Simulation summary

PdNiSn4(101) surface (space group P4/mmm, #123), film 11.0 angstroms in thickness by PBEsol => γ_surf 0.68 J/m2
SrAu4CuGa2 (space group R-3m), (10-10) surface, 6.3 Å film by HSE06 (remark: doubtful: it includes the strain energy of another functional's geometry) => γ_surf 0.86 J/m2
Rh4CuAl5 (space group P4/mmm), (110) surface, 8.4 Å film by HISS (remark: doubtful: it includes the strain energy of another functional's geometry) => γ_surf 2.00 J/m2
KSnBr3 (potassium tin tribromide) (space group Cmcm, #63), (100) face, film 6.4 angstroms in thickness by PET-OMAD-S (machine-learned potential) => γ_surf 0.21 J/m2
Fe2Rh2Pt5(010) surface (space group Fmmm, #69), film 11.4 angstroms in thickness by PBEsol => γ_surf 2.22 J/m2
Cr3Pd7(010) surface (space group C2/m, #12), film 7.7 angstroms in thickness by PET-OMat-S (machine-learned potential) (remark: not the ground state) => γ_surf 1.69 J/m2
FeAu4(101) surface (space group I4/mmm, #139), film 8.4 angstroms in thickness by EAM (force field) => γ_surf 1.33 J/m2
LaCuGa3(100) surface (space group I4mm, #107), film 4.2 angstroms in thickness by MACE-MPA-0 (machine-learned potential) => γ_surf 0.96 J/m2
Hf4BiAsP2 (space group P-6m2), (11-20) surface, 5.6 Å film by HSE06 (remark: doubtful: it includes the strain energy of another functional's geometry) => γ_surf 1.60 J/m2
CaNiAsN (space group P4/nmm), (100) surface, 5.5 Å film by MACE-MPA-0 (machine-learned potential) => γ_surf 1.03 J/m2
Ta5Rh4Pt(101) surface (space group P4/mmm, #123), film 11.2 angstroms in thickness by AM05 (remark: doubtful: it includes the strain energy of another functional's geometry) => γ_surf 3.06 J/m2
V4MoMn5(101) surface (space group P4/mmm, #123), film 11.2 angstroms in thickness by HSE06 (remark: doubtful: it includes the strain energy of another functional's geometry) => γ_surf 3.78 J/m2
ZrPtSi2 (space group Cmcm), (001) surface, 9.8 Å film by HSE06 (remark: doubtful: it includes the strain energy of another functional's geometry) => γ_surf 1.67 J/m2
Mg3WN3(001) surface (space group Cmcm, #63), film 8.9 angstroms in thickness by HSE06 (remark: doubtful: it includes the strain energy of another functional's geometry) => γ_surf 1.06 J/m2
Sr2SiF8(001) surface (space group C2/m, #12), film 13.1 angstroms in thickness by r2SCAN+SOC (remark: doubtful: it includes the strain energy of another functional's geometry) => γ_surf 0.60 J/m2
B2 uranium antimonide(110) surface, film 15.6 angstroms in thickness by LDA (remark: doubtful: it includes the strain energy of another functional's geometry) => γ_surf 1.04 J/m2